Calculated properties

Within HSE06, monoclinic Sr<sub>2</sub>Y<sub>2</sub>Au<sub>2</sub>SeS<sub>5</sub> in Pm is found to have a formation energy of -1.7 eV/atom.